Computed values

Q: What does r2SCAN+rVV10 give for Rb2NiFeS4 [Fddd]?
A: The nearest neighbours (Ni–S) is 2.19 Å, the nearest neighbours (Fe–S) is 2.20 Å and the nearest neighbours (Rb–S) is 3.42 Å.

Q: What does r2SCAN give for GdTbCu2O4 [P-3m1]?
A: The hole mass (in the ab plane) is 3.6 m_e and the hole mass (along c) is 12 m_e.